compound & space group & case & theory & remark & result \\
\hline
beta-Ga₂O₃ & C2/m & iron–calcium defect pair (Fe_Ga–Ca_Ga), ground-state configuration in each charge state & r²SCAN & not checked against measurements & trace of the relaxation volume tensor for q = -1, E_F at the VBM 14.7 Å³; ΔV_rel (q = -1, E_F = E_C) 7.4 Å³ \\
β-N₄Si₃ & - & silver atom occupying a silicon lattice site (Ag_Si), charge -2, spin 1/2, about Cs symmetry, nucleus: Si with 4 N at 1.65 to 1.76 Å, 3.14 Å from the atom with the most spin, mean of 2 alike & DD-PBE0 on HSE06 geometries & - & ∫(ρ↑ − ρ↓) dV over the atom's Voronoi cell 0.005 electrons \\